First-principles data

* IrWO4 (Pmmm), +1% uniaxial strain along [100]: r2SCAN meta-GGA DOS within ~0.4 eV of EF 0.474 states/eV per atom
* Pt10In2CS (Pmmm), at 1.5 GPa: DFT (PBE) DOS within ~0.4 eV of EF 0.389 states/eV per atom